Simulation summary

| formula | case | theory | result |
|---|---|---|---|
| B2 W0.5Mo0.5 | uniaxial strain ∥ [111]: -4.5%, transverse dimensions constant | DFT-PBE | density of states within about 0.2 eV of the Fermi energy 0.514 states/eV per atom; strain energy per atom 51.76 meV per atom; longitudinal stress in uniaxial tension (+) or compression (−) -24.54 GPa |
| tantalum ditelluride (TaTe2) | atomically thin sheet, +1.5% equibiaxial in-plane strain | DFT (r2SCAN) | density of states within about 0.2 eV of the Fermi energy 0.878 states/eV per atom; strain energy per atom 5.523 meV per atom; avg. in-plane σ2D (tension > 0) 1.492 N/m |